Computed values

According to ωB97M-V/SMD//B3LYP-D4, the aqueous cleavage of the Si-As bond of SiH2(OH)-AsH2 (a cluster model of arsenic-doped silicon) by F⁻ (3 additional explicit water molecules, 1 M etchant, associative mechanism) (remark: this method missed its lab check) has a free energy of the product complex with respect to the isolated reactants at 25 °C of -42.8 kJ mol⁻¹. According to LC-ωPBE-D3(BJ)/SMD//B3LYP-D4, the aqueous cleavage of the B-O bond of B(OH)2-OSi(OH)3 (a cluster model of borosilicate glass) by water (helped by H2PO4⁻) (3 additional explicit water molecules, 1 M etchant, associative mechanism) (remark: this method missed its lab check) has a free energy of the product complex with respect to the isolated reactants at 25 °C of -1.8 kJ mol⁻¹. At the LC-ωPBE-D3(BJ)/SMD//B3LYP-D4 level, H3PO4 attack on Si(OH)3-OH in water with cleavage of the Si-O bond (3 additional explicit water molecules, 1 M etchant, associative mechanism) (remark: this method missed its lab check) shows a free energy of the product complex with respect to the isolated reactants at 25 °C of 12.4 kJ mol⁻¹. According to DLPNO-CCSD(T)/CBS//B3LYP-D4 plus ωB97M-V/SMD solvation, the wet-etch reaction in which liquid water breaks the Si-Si bond of silicon modeled as a SiH2(OH)-Si(OH)3 cluster (pure water, 3 explicit water molecules added, via the associative pathway) (remark: this method missed its lab check) has a free energy of the product complex with respect to the isolated reactants at 25 °C of -108.0 kJ mol⁻¹. According to ωB97M-V/SMD//B3LYP-D4, aqueous-phase rupture of the Ge–Si linkage in Ge(SiH3)(OH)2-SiH3, a cluster mimicking SiGe, by OH⁻ in the presence of N(CH3)4⁺ (microsolvated by 3 additional H2O, c(preassociated etchant) = 1 mol/L, associative path) (remark: this method missed its lab check) has a free energy of the product complex with respect to the isolated reactants at 25 °C of -25.6 kJ mol⁻¹. At the ωB97M-V/SMD//B3LYP-D4 level, the aqueous cleavage of the Si-N bond of Si(NH2)3-NHSiH3 (a cluster model of silicon nitride) by HF2⁻ with NH4⁺ (3 further explicit waters, etchant at 1 mol/L, its parts already together, associative path) (remark: this method missed its lab check) shows a free energy of the product complex with respect to the isolated reactants at 25 °C of -59.8 kJ mol⁻¹. At the ωB97M-V/C-PCM//B3LYP-D4 level, the aqueous cleavage of the Si-Sn bond of SiF3-SnH3 (a cluster model of SiGeSn) by F⁻ (3 further explicit waters, etchant at 1 mol/L, associative path) (remark: this method missed its lab check) shows a free energy of the product complex with respect to the isolated reactants at 25 °C of -122.5 kJ mol⁻¹. At the LC-ωPBE-D3(BJ)/SMD//B3LYP-D4 level, the acid attack by aqueous H3O⁺ that hydrolyzes the Si-N bond of the Si oxynitride model cluster Si(NHSiH3)(OSiH3)(OH)-NHSiH3 (3 additional explicit water molecules, 1 M etchant, associative mechanism) (remark: this method missed its lab check) shows a free energy of the product complex with respect to the isolated reactants at 25 °C of -21.4 kJ mol⁻¹. According to PBE0-D3(BJ)/SMD//B3LYP-D4, the aqueous cleavage of the Ge-Ge bond of GeH3-GeH3 (a cluster model of germanium) by HF (extra explicit H2O: 3, etchant: 1 mol/L, pathway: direct, no adduct) (remark: this method missed its lab check; a structure keeps a stray imaginary mode) has a free energy of the product complex with respect to the isolated reactants at 25 °C of 43.5 kJ mol⁻¹. According to ωB97M-V/C-PCM//B3LYP-D4, H3O⁺-assisted cleavage of the Si–O bond by H3PO4 in water for the Si(OH)2F-OSi(OH)3 cluster model of SiO2 (microsolvated by 3 additional H2O, c(preassociated etchant) = 1 mol/L, associative path) (remark: this method missed its lab check) has a free energy of the product complex with respect to the isolated reactants at 25 °C of 29.8 kJ mol⁻¹. At the PBE0-D3(BJ)/SMD//B3LYP-D4 level, the aqueous cleavage of the Al-O bond of Al(OH)2(H2O)-OSi(OH)3 (a cluster model of a silicate of Al) by acetic acid (with 3 extra explicit water molecules and 1 M etchant, route where the new group first attaches to the metal) (remark: this method missed its lab check; includes the metal's uptake of water; the metal may hold too few waters; forms with a further bridge, which can be much lower, were left out) shows a free energy of the product complex with respect to the isolated reactants at 25 °C of -5.9 kJ mol⁻¹. According to ωB97M-V/C-PCM//B3LYP-D4, the aqueous YF2(H2O)-OY(OH)2(H2O) + F⁻ reaction (Y–O cleavage, Y2O3 cluster model) (with 3 extra explicit water molecules and 1 M etchant, route where the new group first attaches to the metal) (remark: this method missed its lab check; includes the metal's uptake of water; the metal may hold too few waters; forms with a further bridge, which can be much lower, were left out) has a free energy of the product complex with respect to the isolated reactants at 25 °C of -119.4 kJ mol⁻¹. At the ωB97M-V/SMD//B3LYP-D4 level, water attack on a SiF3-CH2SiH3 cluster representing SiC or SiCO with Si–C bond rupture in aqueous medium (pure water, 3 explicit water molecules added, via the associative pathway) (remark: this method missed its lab check) shows a free energy of the product complex with respect to the isolated reactants at 25 °C of -50.7 kJ mol⁻¹. According to ωB97M-V/SMD//B3LYP-D4, the aqueous SiH3-SnH3 + OH⁻ reaction (Si–Sn cleavage, SiGeSn cluster model) (3 additional explicit water molecules, 1 M etchant, associative mechanism) (remark: this method missed its lab check; a structure keeps a stray imaginary mode) has a free energy of the product complex with respect to the isolated reactants at 25 °C of -61.0 kJ mol⁻¹. At the LC-ωPBE-D3(BJ)/SMD//B3LYP-D4 level, the aqueous cleavage of the Ti-O bond of Ti(OH)2F-OTi(OH)3 (a cluster model of TiO2) by HF (3 further explicit waters, etchant at 1 mol/L, a path on which the metal first binds the new group) (remark: this method missed its lab check; includes the metal's uptake of water; the metal may hold too few waters; forms with a further bridge, which can be much lower, were left out) shows a free energy of the product complex with respect to the isolated reactants at 25 °C of -4.3 kJ mol⁻¹. At the ωB97M-V/C-PCM//B3LYP-D4 level, the aqueous SiH3-SnH3 + HF2⁻ reaction (Si–Sn cleavage, SiGeSn cluster model) (3 additional explicit water molecules, 1 M etchant, associative mechanism) (remark: this method missed its lab check) shows a free energy of the product complex with respect to the isolated reactants at 25 °C of -48.4 kJ mol⁻¹.